Calculated properties

Q: What does HISS give for the H-decorated V_N near the interface between Si3N4 and the polar GaN surfaces (1.4 Å deep in GaN, interface 1, Ga-face (0001) GaN/Si3N4) (remark: one site in one model; the passivant doesn't stay bonded at the defect; the defect moves or rebonds away from this site; its depth differs with its charge; the same calculation in HSE06 missed its lab check)?
A: The (+2/+1) charge transition level above the VBM of GaN is 2.35 eV, the (+1/0) charge transition level above the VBM of GaN is 2.70 eV, the (0/-1) charge transition level above the VBM of GaN is 3.81 eV and the (-1/-2) charge transition level above the VBM of GaN is 3.93 eV.

Task: estimate the TASK result for a Ga vacancy near the interface of SiO2 on GaN(1-100) (3.4 Å into the GaN from interface 2, at a site bonded to 4 N) (remark: one site in one model; the defect moves or rebonds away from this site; the same calculation in HSE06 missed its lab check).
Answer: (+3/+2) charge transition level above the VBM of GaN 1.32 eV